Simulation summary

Li2ScTiO4 (space group Imm2) by r2SCAN+U -> effective mass of electrons 0.91 m_e